When zinc-blende TeZn is calculated with r2SCAN, averaged at 300 K, the average hole effective mass is 0.50 mₑ. As measured, it has a hole mass of 0.68 m_e (zincblende, 300 K). We ran r2SCAN, averaged at 300 K on Sn3O4 in C2/m and found that its average hole effective mass is 0.75 mₑ. We ran r2SCAN, averaged at 300 K on rock-salt AgCl and found that its average hole effective mass is 0.85 mₑ. When AlAsIn₂Se₃ in P3m1 is calculated with a calculation of effective masses (r2SCAN on HSE06+D3's structure, without spin-orbit coupling), the average hole effective mass is 0.91 mₑ, the conduction-band density of states effective mass is 0.12 mₑ, the smallest principal value of the conduction-band effective mass tensor is 0.12 mₑ, the electron effective mass in the heaviest direction is 0.14 mₑ, the CB to CB+1 separation ΔE at the CBM k-point is 1.51 eV and the hole density-of-states effective mass is 2.30 mₑ. We ran a calculation of effective masses (r2SCAN on HSE06's structure, without spin-orbit coupling) on gamma-CuI in F-43m and found that its average hole effective mass is 0.90 mₑ, its conduction-band density of states effective mass is 0.19 mₑ, its smallest principal value of the conduction-band effective mass tensor is 0.20 mₑ, its electron effective mass in the heaviest direction is 0.20 mₑ, its CB to CB+1 separation ΔE at the CBM k-point is 3.72 eV and its hole density-of-states effective mass is 2.41 mₑ. Measurements on CuI (F-43m) find a hole mass of 1.4 m_e (from emission band temperature shift, exciton-electron collision emission) and an electron mass of 0.3 m_e (from emission band temperature shift, exciton-electron collision emission). We ran r2SCAN+rVV10, averaged at 300 K on demicheleite-(I) (BiIS) and found that its average hole effective mass is 1.24 mₑ. We ran r2SCAN+rVV10, averaged at 300 K on rock-salt PbSe in Fm3̄m and found that its average hole effective mass is 0.15 mₑ. In the lab, PbSe (Fm-3m) shows a hole mass of 0.34 m_e (300 K). We ran r2SCAN+rVV10, averaged at 300 K on Bi₂CaMn₂ in P3̄m1 and found that its average hole effective mass is 0.39 mₑ. We ran r2SCAN+D4, averaged at 300 K on BrMoSe₃Ta in P3m1 and found that its average hole effective mass is 1.24 mₑ. When gamma-BLiO₂ is calculated with r2SCAN, averaged at 300 K, the average hole effective mass is 1.86 mₑ. When BCsHgO₃ in P2₁3 is calculated with a calculation of effective masses (r2SCAN on HSE06's structure, without spin-orbit coupling), the average hole effective mass is 3.69 mₑ, the conduction-band density of states effective mass is 0.34 mₑ, the smallest principal value of the conduction-band effective mass tensor is 0.35 mₑ, the electron effective mass in the heaviest direction is 0.35 mₑ, the CB to CB+1 separation ΔE at the CBM k-point is 2.90 eV and the hole density-of-states effective mass is 13.30 mₑ. We ran r2SCAN+rVV10, averaged at 300 K on gamma-ClCu and found that its average hole effective mass is 1.67 mₑ. Experiment gives ClCu (F-43m) a hole mass of 2 m_e. We ran r2SCAN, averaged at 300 K on AsGa₃S₃ in Pc and found that its average hole effective mass is 1.29 mₑ. We ran r2SCAN+D4, averaged at 300 K on HfNbHS4 in P3m1 and found that its average hole effective mass is 0.45 mₑ. When ordered InI₀.₅Br₀.₅ in P4/mmm is calculated with r2SCAN+rVV10, averaged at 300 K, the average hole effective mass is 0.26 mₑ. When Al₂MgSe₂Te₂ in R3̄m is calculated with r2SCAN+rVV10, averaged at 300 K, the average hole effective mass is 2.11 mₑ.